At the r2SCAN level, Rb3KNa4S4 (I4mm) shows a calculated band gap Eg of 2.99 eV.